Simulation summary

Task: estimate the r²SCAN result for Fe on Ga's site with added H near the interface of amorphous SiO2 on amorphous InGaZnO4 (model 2) (4.1 Å into the amorphous InGaZnO4 from interface 1) (remark: one site in one model; shallow levels aren't counted).
Answer: energetically favored charge state with the Fermi level at the top of the valence band of amorphous InGaZnO4 2 e and stable charge state at the CBM of amorphous InGaZnO4 1 e